At the RPBE//rev-vdW-DF2 level, Ru–CH2C(CH)CH2 bond cleavage in adsorbed Ru(CH2C(CH)CH2) on Ru(10-15), with both fragments staying adsorbed (remark: the barrier may be too low, as DFT didn't follow the whole path) shows an intrinsic activation energy of the surface step, from the adsorbed reactant of 0.60 eV.

At the rev-vdW-DF2 level, the dissociation step *MoO(C2H4)Cl2 → *MoOCl2 + *C2H4 on the (110) facet of Mo (remark: this method missed its lab check; further bonds break past the saddle) shows an intrinsic activation energy of the surface step, from the adsorbed reactant of 0.64 eV.

At the optB88-vdW//rev-vdW-DF2 level, the reaction chain-C6* → CCCC* + C2* on Al/Ir-terminated IrAl(110) (chain-C6: a chain of bare carbon atoms) (remark: the same calculation in rev-vdW-DF2 missed its lab check) shows an intrinsic activation energy of the surface step, from the adsorbed reactant of 1.34 eV.

At the rev-vdW-DF2 level, cyclo[CH(SiCl)CHCHCHCH](ads) → cyclo[CH(Si)CHCHCHCH](ads) + Cl(ads) over Si-terminated TaSi2 (10-12) (remark: this method missed its lab check) shows an intrinsic activation energy of the surface step, from the adsorbed reactant of 0.40 eV.

At the optB88-vdW//rev-vdW-DF2 level, SiF2CH3* dissociation to SiFCH3* + F* on the NiSi(111) surface exposing both Ni and Si (remark: the same calculation in rev-vdW-DF2 missed its lab check) shows an intrinsic activation energy of the surface step, from the adsorbed reactant of 0.69 eV.

According to r2SCAN+rVV10//rev-vdW-DF2, CH3CH(CH)NCH* → CH3CHCH* + HCN* on Al/Co-terminated CoAl(110) (remark: the same calculation in rev-vdW-DF2 missed its lab check; the slab's lower magnetic state isn't used) has an intrinsic activation energy of the surface step, from the adsorbed reactant of 0.41 eV.

According to r2SCAN+rVV10//rev-vdW-DF2, the reaction Ta(N(CH3)2)3(NH3)* → Ta(N(CH3)2)2(NH3)* + N(CH3)2* on N-terminated ε-TaN(10-11) (remark: the same calculation in rev-vdW-DF2 missed its lab check) has an intrinsic activation energy of the surface step, from the adsorbed reactant of 0.44 eV.

At the rev-vdW-DF2 level, the reaction AlH(hfac)* → AlH* + hfac* on Ir(111) (hfac: hexafluoroacetylacetonate) (remark: this method missed its lab check; a bond is so stretched that an adsorbate may be little more than its pieces) shows an intrinsic activation energy of the surface step, from the adsorbed reactant of 1.59 eV.

According to optB88-vdW//rev-vdW-DF2, CH4* dissociation to CH3* + H* on the HfN(100) surface exposing both Hf and N (remark: the same calculation in rev-vdW-DF2 missed its lab check; the program warned about an electronic state) has an intrinsic activation energy of the surface step, from the adsorbed reactant of 1.30 eV.

At the r2SCAN+rVV10//rev-vdW-DF2 level, the reaction Mo((CH3)3CN)2(N(CH3)2)2(NH)* → Mo((CH3)3CN)2(N(CH3)2)2* + NH* on Mo/N-terminated β-Mo2N(001) (remark: the same calculation in rev-vdW-DF2 missed its lab check) shows an intrinsic activation energy of the surface step, from the adsorbed reactant of 0.73 eV.

According to optB88-vdW//rev-vdW-DF2, Ti(NH3)I4* dissociation to Ti(NH3)I3* + I* on the TiN(100) surface exposing both N and Ti (remark: the same calculation in rev-vdW-DF2 missed its lab check) has an intrinsic activation energy of the surface step, from the adsorbed reactant of 0.48 eV.

According to RPBE//rev-vdW-DF2, the reaction Rh(acac)(CO)* → Rh(CO)* + acac* on Si-terminated MnP-type RhSi(011) (axes b < a < c) (acac: acetylacetonate) has an intrinsic activation energy of the surface step, from the adsorbed reactant of 0.88 eV.